r²SCAN ΔSCF predicts that a Ti atom (bonded to 1 O at 1.80 Å and 5 N at 2.08 to 2.27 Å; in the electrode's outer plane) in a stack of amorphous Al2O3 between TiN(001) electrodes with 5.2 more O per nm² (remark: atoms' shifts narrowly missed their lab check; one small model of the interface; the stack has a lower, rebuilt form) has a Ti 2p3/2 BE (vs. EF, calibrated to one measured line) of 455.98 eV and a XPS binding-energy shift of Ti 2p referenced to the average line in the electrode's interior of 0.94 eV.
ωB97X-D3(BJ) gives gaseous Al(OSiH2OSiH2OSiH2OCH(CH3)2)(CH3)2 a permanent dipole moment of 4.08 D.
HISS gives V_O defect in the interface region of a-HfO2 on a-InGaZn4O7 (d = 6.7 Å from interface 1 into a-InGaZn4O7, first shell 2 Ga / 1 Zn, EF = EV (a-InGaZn4O7), μ ref. O2 molecule) (remark: one site in one model; not converged with the cell's size; a lower structure may be missing; not checked against measurements) a formation energy of the defect with charge q = +2 of -3.04 eV.
rev-vdW-DF2 on r²SCAN+rVV10 geometries predicts that an isolated Al atom on suspended single-layer h-BN containing a V_B, strained 6% biaxially in tension (remark: the same calculation in r2SCAN+rVV10 missed its lab check) has an Eb at the lowest-energy site, relative to the free atom (positive = bound) of 11.87 eV and a relative energy of the deepest site (zero: adatom on pristine sheet) of -11.38 eV.
ωB97M-V//ωB97X-D3(BJ) predicts that the dissociative (e,2e) ionization of gas-phase W(C2H4)(CO)4 to CO⁺ and neutral W(C2H4)(CO)3 (remark: not checked against measurements) has a minimum energy thermochemically required for the reaction at 0 K of 16.07 eV.
r²SCAN+rVV10 gives one Ar atom in non-crystalline SiO2 (guest stationary in the most stable position of one cell, its centre 3.38 Å from the nearest atom of the empty glass, nearest guest–host pair Ar–O at 3.40 Å) (remark: a learned potential made the glass) a Bader topological charge of Ar of 0.00 e, a Δr_max of the host atoms of 0.03 Å and a strain energy stored in the glass of 0.00 eV.
RPBE on r²SCAN geometries predicts that Bi on Au's site at the top of the slip by 1/6[11-2] on (111) in Au (space group Fm-3m) (remark: not checked against measurements) has a segregation energy at the site closest to the fault plane (negative = bound) of -0.131 eV.
HSE06 predicts that N_O in a stack of (010)-oriented m-HfO2 between (001)-oriented TiN electrodes (distance to the outermost electrode plane 2.1 Å, interface 1, neighbours: 3 Hf, 1 Ti, sheet density 9.4×10¹³ cm⁻²) (remark: one site in one model; includes another atom's leaving its site) has an electron transfer to the electrode from the defect (QTAIM/Bader), number of electrons of -0.37 and a Bader charge on N of -1.61 e.
ωB97M-V//ωB97X-D3(BJ) gives the gas-phase dissociation SnMe3I⁺ → SnMe3 + I⁺ (remark: not checked against measurements) a dissociation energy at 0 K of 4.75 eV.
ωB97M-V/C-PCM//B3LYP-D4 gives the cleavage of the Si–O bond by HF in water for the Si(OSiH3)2(OCH3)-OSiH3 cluster model of SiO2 (3 additional explicit water molecules, 1 M etchant, associative mechanism) (remark: this method missed its lab check; in ωB97M-V/SMD it lies below a neighboring minimum, so is no barrier from that side) a Gibbs free energy change from the isolated reactants to the second transition state (hydrogen transfer) at 25 °C of 50.7 kJ mol⁻¹ and a Gibbs free energy change from the isolated reactants to transition state 3 (silicon–oxygen bond scission) at 25 °C of 45.6 kJ mol⁻¹.
HSE06 gives substitutional tin on the aluminum site in wurtzite AlN (overall spin moment 1 μB when the defect charge is 0, 0 μB when it is -1) (remark: one charge is never the lowest (negative U); one vibration describes it poorly; such barriers missed their lab check, and real ones can be far lower) a classical barrier for electron capture at charge state 0 (configuration-coordinate diagram) of 0.00 eV, a Marcus barrier for electron capture in charge state 0 of 0.00 eV and a nonradiative hole capture barrier in the Marcus approximation, charge state -1 before capture of 1.73 eV.
RPBE-D3//r²SCAN+rVV10 gives CoCp2 adsorbed on Si0.5Ge0.5(100)-(2×1), with one H on each dimer atom (adsorbed without dissociation, 0.82/nm²) (remark: not checked against measurements; the gap nearly closes, so it's sensitive to the cell and method; one random arrangement of the alloy) an adsorption energy (negative if bound) of -0.50 eV.